Computed values

We ran r²SCAN on a neutral iridium vacancy in intermetallic Ir$_{15}$Ga$_{16}$ [Fm$\bar{3}$m, No. 225] (iridium-rich environment) and found that its E$_{f}$ is 0.20 eV.
We ran r²SCAN on a neutral nickel vacancy in intermetallic Zr$_{3}$NiPt$_{2}$ [Cmcm, No. 63] (nickel-rich environment) and found that its E$_{f}$ is 2.16 eV.
We ran r²SCAN on a neutral O vacancy in RuTaO5 [Cc] (O-rich) and found that its E$_{f}$ is 2.46 eV.
We ran r²SCAN on a neutral scandium vacancy in Sc$_{4}$AlN$_{3}$ (scandium aluminum nitride) [Cmcm, No. 63] (scandium-rich environment) and found that its E$_{f}$ is 3.18 eV.
When a neutral copper vacancy in intermetallic Sc$_{2}$Cu$_{2}$Ag [I4/mmm, No. 139] (copper-rich environment) is calculated with r²SCAN, the E$_{f}$ is 0.96 eV.
We ran r²SCAN on a neutral O vacancy in RuP3O9 [P-1] (O-rich) and found that its E$_{f}$ is 3.44 eV.
We ran r2SCAN+rVV10 on a neutral Te vacancy in BaYCuTe2Se [Cmcm] (Te-rich) and found that its E$_{f}$ is 3.53 eV.
We ran r²SCAN on a neutral titanium vacancy in intermetallic LuTi$_{2}$Ni$_{4}$Pd$_{5}$ [P4/mmm, No. 123] (titanium-rich environment) and found that its E$_{f}$ is 4.17 eV.
We ran r²SCAN on a neutral iron vacancy in Fe$_{2}$VSi (iron vanadium silicide) [P4$_{2}$/mmc, No. 131] (iron-rich environment) and found that its E$_{f}$ is 2.01 eV.
We ran r2SCAN+rVV10 on a neutral silver vacancy in LiAg$_{2}$SbS$_{4}$ [I$\bar{4}$, No. 82] (silver-rich environment) and found that its E$_{f}$ is 1.14 eV.
We ran r2SCAN+rVV10 on a neutral nitrogen vacancy in CaBiN (calcium bismuth nitride) [Pbcm, No. 57] (nitrogen-rich environment) and found that its E$_{f}$ is 0.77 eV.
We ran r²SCAN on a neutral vanadium vacancy in yttrium orthovanadate [I4$_{1}$/amd, No. 141] (vanadium-rich environment) and found that its E$_{f}$ is 13.72 eV.
When a neutral gallium vacancy in gallium monoxide [Pbca, No. 61] (gallium-rich environment) is calculated with r²SCAN, the E$_{f}$ is 5.71 eV.
We ran r2SCAN+rVV10 on a neutral oxygen vacancy in SrLaMgFeO$_{6}$ [R3, No. 146] (oxygen-rich environment) and found that its E$_{f}$ is 2.35 eV.
When a neutral bismuth vacancy in Bi$_{2}$O$_{2}$(SO$_{4}$) [C2/c, No. 15] (bismuth-rich environment) is calculated with r²SCAN, the E$_{f}$ is 6.19 eV.
We ran r2SCAN+U on a neutral vanadium vacancy in MgV$_{3}$O$_{4}$ (magnesium vanadium oxide) [I4/mmm, No. 139] (vanadium-rich environment) and found that its E$_{f}$ is 0.60 eV.
When a neutral Al vacancy in Co2AlB2 [Cmmm] (Al-rich) is calculated with r²SCAN, the E$_{f}$ is 2.12 eV.
We ran r2SCAN+rVV10 on a neutral tellurium vacancy in Ca$_{3}$GeTe$_{4}$ [R3m, No. 160] (tellurium-rich environment) and found that its E$_{f}$ is 3.46 eV.
We ran r²SCAN on a neutral aluminum vacancy in BaAl$_{2}$C$_{2}$ (barium aluminum carbide) [P$\bar{3}$m1, No. 164] (aluminum-rich environment) and found that its E$_{f}$ is 3.68 eV.
When a neutral selenium vacancy in rhombohedral germanium monoselenide (selenium-rich environment) is calculated with r2SCAN+D4, the E$_{f}$ is 1.98 eV.
When a neutral N vacancy in Ga7BN8 [Cm] (N-rich) is calculated with r²SCAN, the E$_{f}$ is 3.05 eV.
When a neutral nickel vacancy in intermetallic Ta$_{4}$Ni$_{2}$Pt$_{3}$ [Cmmm, No. 65] (nickel-rich environment) is calculated with r²SCAN, the E$_{f}$ is 1.85 eV.
When a neutral silver vacancy in Ag$_{3}$VSe$_{4}$ (silver vanadium selenide) [P$\bar{4}$3m, No. 215] (silver-rich environment) is calculated with r2SCAN+rVV10, the E$_{f}$ is 0.43 eV.
We ran r²SCAN on a neutral oxygen vacancy in Th$_{2}$MoO$_{5}$ (thorium molybdenum oxide) [I4/m, No. 87] (oxygen-rich environment) and found that its E$_{f}$ is 5.72 eV.